First-principles data

| Formula | Symmetry | Case | Functional | Remark | Result |
|---|---|---|---|---|---|
| gas-phase reaction Cu(P(CH3)3)Cp → CuCp + P(CH3)3 | - | - | a collision-limit estimate on ωB97M-V//PBE0-D3(BJ) with Lindemann falloff | not checked against measurements; unsure, as CCSD(T) disagrees | log10 of the upper limit to the rate constant in s⁻¹ at 300 °C in 100 Pa of N2 -1.2 |
| BP (F-43m) with C on 6.25% of the P sites (2.7×10²¹ cm⁻³) | - | periodic array of neutral dopants, at the undoped r2SCAN lattice, no spin-orbit coupling | HSE06 on r2SCAN geometries | not checked against measurements | hole–dopant coupling strength (RMS matrix element × cell volume, Δk = 0.98 Å⁻¹, 0.48 eV from the VBM) 3 eV Å³ |
| Ga-Zn-O in the amorphous phase (Ga:Zn at. ratio 2:1) | - | Ga atom (bonded to 4 O; 3.68 Å from the defect) at an O vacancy (charge +2; the missing O was bonded to 3 Ga; nearest metals Ga at 2.5 Å, Ga at 3.3 Å, Zn at 3.3 Å, Zn at 3.4 Å and Ga at 3.5 Å) | r2SCAN meta-GGA | not checked against measurements; a learned potential made the glass; includes a lasting rearrangement of the glass; without the cell's charged background, about 0.2 eV higher per unit of positive charge; with the core hole its sign may differ | initial-state Ga 1s core-level binding energy shift relative to the Ga average in the defect-free film -0.07 eV; initial-state Ga 1s core-level binding energy shift relative to the same atom in the defect-free structure -0.04 eV |
| GaN | - | Be–B defect pair (Be(i)–B(Ga)), charge +2, Cs symmetry, local vibrational mode: the 2nd highest of 13, mainly a stretch of N-Be | r2SCAN meta-GGA | - | Δω_harm (¹¹B→¹⁰B at defect B) 2.5 cm^-1; harmonic ¹⁴N → ¹⁵N isotope shift for an N atom 1.64 Å from the defect Be atom -11.7 cm^-1 |
| the gas-phase protolysis SiH3Br + H2 → SiH4 + HBr | - | - | transition-state theory with Eckart tunneling on PW6B95-D3(BJ)//ωB97X-D3(BJ) | the same calculation in ωB97M-V missed its lab check on rates | decadic logarithm of the reaction rate constant in cm³ per molecule per second at 100 °C in the high-pressure limit -41.9; decadic logarithm of the reaction rate constant in cm³ per molecule per second at 200 °C in the high-pressure limit -35.4; decadic logarithm of the reaction rate constant in cm³ per molecule per second at 300 °C in the high-pressure limit -31.2; decadic logarithm of the reaction rate constant in cm³ per molecule per second at 400 °C in the high-pressure limit -28.2 |
| hydroxylated monoclinic ZrO2(-111) surface (4.5 bridging OH/nm²) | - | surface Zr atom (bonded to 6 O, and to Se of the adsorbate; 1.7 Å below the adsorbate-free surface's top heavy atom) beside reacted H2Se (split into HSe (on Zr) and H (on O)), coverage 0.75 per nm² | HSE06 ΔSCF on r2SCAN+rVV10 geometries | its lab check passed, but had no case like this; its calibration, in a metal, may not carry over; other products may be lower; less sure for a transition metal in a compound | Zr 3d5/2 BE (vs. E_vac of the adsorbate-free surface, one-point calibration to experiment) 185.99 eV |
| gaseous Ir(SiH2Cl)Cl2(CO)3 | - | - | ωB97X-D3(BJ) | - | dipole moment 5.21 D |
| luzonite-type Ga0.75Al0.25As | - | Fe-on-Al substitution, an ordered alloy, in the growth that favours it most, with chemical potentials relative to the elements of 0 eV for Fe and -1.03 eV for Al | r2SCAN with HSE06 band edges | not checked against measurements | ΔEf(q = +1) with the Fermi energy at the VBM 1.23 eV; ΔEf(q = 0) with the Fermi energy at the VBM 0.92 eV; ΔEf(q = -1) with the Fermi energy at the VBM 1.73 eV; ΔEf(q = -2) with the Fermi energy at the VBM 3.42 eV; midgap formation energy 0.89 eV |
| SH/H-terminated Ge(100)-(2×1) (one of each per dimer, all SH on the same side of the dimer row) | - | band of the symmetric Si-C stretch of CH3 bonded to Si (one mode per cell) at the reacting site after the step S-H* + SiMe3(NMe2) → S-SiMe3* + HNMe2, 1.3 nm² cell | r2SCAN+rVV10 | the product may have lower forms | mean length of the bonds involved in the stretch 1.865 Å; axial component of the bond's Cartesian interatomic force constant 14.7 eV/Å² |
| interstitial-type O defect near the boundary of non-crystalline HfO2 on non-crystalline In3GaZn2O8 | - | 4.3 Å into the amorphous In3GaZn2O8 from interface 2, bonded to 1 In + 2 O at charge +2, bonded to 3 In + 1 Zn at charge -2 | HSE06 hybrid DFT | one site in one model; a metastable level; not converged with the cell's size; its depth differs with its charge; this method missed its lab check | thermodynamic transition level ε(+2/+1) relative to the valence band maximum of amorphous In3GaZn2O8 1.10 eV; trap level (+2/+1) below EC of a-In3GaZn2O8 1.16 eV; thermodynamic transition level ε(+2/+1) relative to the valence band maximum of amorphous HfO2 1.24 eV; trap level (+2/+1) below EC of a-HfO2 4.32 eV |
| Ga-Zn-O in the amorphous phase (Ga:Zn at. ratio 1:1) | - | O atom (bonded to 2 Ga and 1 Zn; 3.19 Å from the defect) at an O vacancy (charge +2; the missing O was bonded to 2 Ga and 1 Zn; nearest metals Ga at 2.0 Å, Ga at 2.4 Å, Zn at 2.7 Å, Ga at 3.5 Å and Ga at 3.7 Å) | r2SCAN meta-GGA | such values missed their lab check; a learned potential made the glass | ¹⁷O quadrupole coupling constant (C_Q) 6.13 MHz; ηQ 0.48 |
| gas-phase formation of HfH2Cl2 and AlH2Cl from HfHCl3 and AlH3 via ligand exchange | - | - | collision-limit rate theory on ωB97M-V//ωB97X-D3(BJ) | not checked against measurements; no saddle was found, and the real rate may be far lower; the pair may be trapped as a complex | upper bound on log10(k∞/cm³ molecule⁻¹ s⁻¹) at 100 °C -14.8; upper bound on log10(k∞/cm³ molecule⁻¹ s⁻¹) at 200 °C -13.4; upper bound on log10(k∞/cm³ molecule⁻¹ s⁻¹) at 300 °C -12.4; upper bound on log10(k∞/cm³ molecule⁻¹ s⁻¹) at 400 °C -11.7 |
| monoclinic (P21/c) ZrO2 with Ca on 6.25% of the cation sites and Nb on 12.5% of the cation sites | - | stress-free, one quasi-random Zr26Nb4Ca2O64 cell | DFT (PBEsol) | not checked against measurements | energy referenced to the polar Pca21 structure -64.2 meV per formula unit |
| A-type La2O3 | - | vacancy–Al defect pair (Va(O)–Al(La)), charge -1, spin 1/2, on the O site with 4 La at a mean 2.39 Å, about Cs symmetry, nucleus: La with 7 O at 2.33 to 2.73 Å, 3.85 Å from the atom with the most spin, mean of 2 alike | r2SCAN on HSE06 geometries | - | local spin population from Voronoi analysis 0.007 electrons |
| (101)-oriented alpha-cristobalite SiO2 with 4.9 Q3 Si-OH surface sites per nm² | - | band of the O-H stretch of OH bonded to Hf (the highest in wavenumber of 3 such; one mode per cell) at the reacting site before the step Hf-O-H* + InMe3 → Hf-O-InMe2* + CH4 (earlier: HfCl4 binds at O-H and loses Cl as HCl, then H2O replaces the grafted group's Cl with OH, releasing HCl (three times)), 1.6 nm² cell | rev-vdW-DF2 | not checked against measurements | infrared intensity per cell for polarization perpendicular to the surface 99 km/mol |
| Ga-Zn-O in the amorphous phase (Ga:Zn at. ratio 5:1) | - | Ga atom (with a share of the trapped electrons; neighbours O at 1.86, 1.89 and 1.91 Å; nearest metal Ga at 2.40 Å; 1.43 Å from the defect) at an O vacancy with one H 2.2 Å away (charge -1; as H on metal; the missing O was bonded to 2 Ga and 1 Zn; the metals nearest to the vacant site are Ga at 1.4 Å, Ga at 1.6 Å, Zn at 2.4 Å, Ga at 2.7 Å and Zn at 3.1 Å) | r2SCAN ΔSCF | not checked against measurements; a learned potential made the glass; metals trap two of the electrons; without the cell's charged background, about 0.2 eV higher per unit of positive charge | Ga 2p core-level shift (CLS) from the mean Ga binding energy in the pristine film -0.50 eV |
| H atom transfer from adsorbed CH3CH2C to the Al-terminated Ni2Al3(10-11) surface, leaving CH3CHC* | - | - | RPBE//rev-vdW-DF2 | not checked against measurements | reaction energy E_rxn, non-interacting separate adsorbates 0.35 eV |
| clean rutile TiO2(110) surface | - | surface O atom (bonded to H and 2 Ti; level with the adsorbate-free surface's top heavy atom) beside the adsorbed product of the step MeOH → OMe* + H* (MeOH dissociates at a bond to H), coverage 0.87 per nm² | r2SCAN on r2SCAN+rVV10 geometries | the product may have lower forms | net Bader charge of the oxygen atom in the ground state -1.26 e; net Bader charge of the core-ionized oxygen atom, core-hole charge included -0.79 e |
| Ni(CH3N(CH3)CH2CHN(CH3)CH3) adsorbed on Ni/Si-terminated NiSi(010) (axes b < a < c) | - | - | rev-vdW-DF2 | - | shortest N–Si bond length between adsorbate and surface 2.11 Å |
| a Si dangling bond (backed by three N) with P in place of the Si near the interface of SiO2 on Si3N4 (model 2) | - | 2.3 Å into the amorphous Si3N4 from interface 1 | r2SCAN meta-GGA | one site in one model; the defect moves or rebonds away from this site; its depth differs with its charge; the same calculation in HSE06 missed its lab check | thermodynamic transition level ε(0/-2) relative to the valence band maximum of amorphous Si3N4 2.47 eV |
| AuAl2 | Fm-3m | diffusion of interstitial B, at rest B takes a site of Au and pushes that atom out, at the highest saddle for diffusion in three dimensions, B next to 6 Al and 2 Au | r2SCAN meta-GGA | - | q_Bader(B) -1.24 e; QTAIM atomic basin volume of B 15.2 Å³ |
| bare W(110) surface | - | ordered monolayer of the carboxylic acid C8H8O2 (R-COOH → RCOO* + ½ H2, R = benzyl), 3.54 molecules per nm², 1 per cell | BEEF-vdW on rev-vdW-DF2 geometries | this kind of calculation missed its lab check; such changes were mostly too negative | ΔWF upon coating -1.66 eV |
| the reactant complex of the gas-phase addition Ta((CH3)3CN)(N(CH3)2)3 + HCl → Ta((CH3)3CNH)(N(CH3)2)3Cl | - | singlet | PBE0-D3(BJ)//ωB97X-D3(BJ) | not checked against measurements | relative enthalpy ΔH at 298 K (isolated reactants taken as zero) -46.9 kJ mol⁻¹ |
| O vacancy near the interface of amorphous Al2O3 on monolayer MoS2 | - | 4.8 Å into the amorphous Al2O3 from interface 2, at a site bonded to 3 Al | r2SCAN+rVV10 | one site in one model; shallow levels aren't counted; a lower structure may be missing | thermodynamically stable charge state over the entire 1L-MoS2 band gap 2 e |
| amorphous mixed oxide of indium, gallium and zinc in the atomic proportions 2:1:2 | - | O atom (bonded to 2 In and 1 Ga; 3.26 Å from the defect) at interstitial H (charge -1; as a hydroxyl; nearest metals In at 2.6 Å, In at 2.7 Å, Ga at 2.7 Å, In at 2.8 Å and In at 3.0 Å) | r2SCAN meta-GGA | such values missed their lab check; a learned potential made the glass; it may ionize in a larger cell; metals trap two of the electrons, and in HSE06 such forms are almost never as stable as charge +1; includes a lasting rearrangement of the glass | ¹⁷O quadrupole coupling constant (C_Q) 4.53 MHz; ηQ 0.17 |
| In-Ga-O in the amorphous phase (In:Ga at. ratio 1:5) | - | Ga atom (with a share of the trapped electrons; neighbours O at 1.90, 1.92 and 1.98 Å; nearest metal Ga at 2.54 Å; 2.54 Å from the defect) at interstitial H (charge -1; as a hydroxyl; nearest metals Ga at 2.4 Å, Ga at 2.5 Å, Ga at 2.5 Å, Ga at 2.7 Å and Ga at 2.8 Å) | LAK on r2SCAN geometries | such values missed their lab check; a learned potential made the glass; metals trap two of the electrons, and in HSE06 such forms are almost never as stable as charge +1 | NQCC C_Q for Ga-71 40.2 MHz; ηQ 0.42 |
| (0001) face of beta-Si3N4 bearing 6.0 NH2 and 6.0 NH species per square nanometre | - | Cl atom (bonded to Ta; accepting an H bond from N; one of 4 alike) of intact adsorbed TaCl5, coverage 0.67 per nm² | r2SCAN ΔSCF on r2SCAN+rVV10 geometries | not checked against measurements; a bond of the surface opens | Cl 2p3/2 chemical shift referenced to gas-phase TaCl5, mean of 5 Cl bonded to Ta -3.96 eV; initial-state Cl 2p3/2 core-level shift vs. Cl bonded to Ta in gas-phase TaCl5, averaged over 5 such atoms -2.98 eV; ΔBE_final(Cl 2p3/2) vs. Cl bonded to Ta in gas-phase TaCl5, averaged over 5 atoms of this kind -0.98 eV |
| h-BN | P63/mmc | Be on B's site next to a vacancy of B, at the measured lattice, charge -1, spin 1/2, about C1 symmetry, nucleus: B with 3 N at 1.39 to 1.44 Å, 1.41 Å from the atom with the most spin | HSE06 hybrid DFT | in a test radical the isotropic part was over 25% off the all-electron value | boron-11 hyperfine tensor eigenvalue closest to zero -0.51 MHz; intermediate-magnitude principal value of A(¹¹B) -16.0 MHz; principal ¹¹B hyperfine coupling constant with the largest absolute value -20.0 MHz; core polarisation term of the ¹¹B isotropic HFCC 1.41 MHz |
| In-Ga-O in the amorphous phase (In:Ga at. ratio 1:1) | - | In atom (bonded to 6 O; to 5 O without the defect; 3.73 Å from the defect) at interstitial H (charge -1; as a hydroxyl; nearest metals Ga at 2.6 Å, In at 2.6 Å, In at 2.6 Å, Ga at 3.1 Å and In at 3.2 Å) | HSE06 on r2SCAN geometries | such values missed their lab check, which had only other elements; a learned potential made the glass; it may ionize in a larger cell; metals trap two of the electrons, and in HSE06 such forms are almost never as stable as charge +1; includes a lasting rearrangement of the glass | C_Q(¹¹⁵In) 406 MHz |
| Y_Mo in a-MoN | - | mean over sites | PBEsol on r2SCAN geometries | not checked against measurements; a learned potential made the glass; other atoms move most in some hops; some hops don't start from their lowest state; the glass settled further at some sites; sites were chosen for an easy hop of the host's atom | migration energy for exchange with a neighbouring Mo vacancy 0.57 eV |
| H-terminated Si(110) (apart from the reaction site) | - | band of the bend of GeH bonded to Ge and two Si (2 modes per cell) at the reacting site after the step GeH4(g) → GeH3* + H* (at two bonded surface atoms (bare Ge and bare Ge)), 1.3 nm² cell | DFT (PBEsol) | not checked against measurements; the product may have lower forms | infrared intensity per cell for polarization perpendicular to the surface 0.8 km/mol |
| V_Ge center in the near-interface region of SiO2-on-Si0.5Ge0.5(001) with Si0.5Ge0.5 strained in plane to Si | - | 4.9 Å into the Si0.5Ge0.5 from interface 1, at a site bonded to 2 Ge + 2 Si | TASK | one site in one model; shallow levels aren't counted; the defect moves or rebonds away from this site; its rebonding leaves an atom further out short of a bond | preferred charge state in the p-type limit (Fermi level at the Si0.5Ge0.5 VBM) -1 e; equilibrium charge state with EF at the conduction band edge of Si0.5Ge0.5 -2 e |